Computed values

| formula | symmetry | case | functional | remark | result |
|---|---|---|---|---|---|
| (11-20) hexagonal TaW3N4 surface | P-6m2 | 5.7 Å thin film | r²SCAN+SOC | - | electronic DOS in a window of about ±0.2 eV centered on the Fermi energy 0.450 states/eV per atom |
| rhombohedral K4CdBi2 | R-3m | - | LDA | - | effective mass of electrons 0.16 mₑ |
| trigonal AuAg | P-3m1 | neutral silver vacancy (VAg), simulation box of 36 atoms | PBEsol | doubtful | electronic DOS in a window of about ±0.4 eV centered on the Fermi energy 0.337 states/eV per atom |
| tetragonal SrTa2Nb2O6 | P4/mmm | neutral oxygen vacancy (VO) (2-fold site), relative to the pure elements, supercell of 33 atoms | r²SCAN+rVV10 | - | ΔEf 5.8 eV |